Computed values

CoRuP [Pnma] by r²SCAN => atomic volume 11.6 A^3/atom
CuMn₂InSe₄ [#137] by GGA-PBE => ΔHf -0.39 eV/atom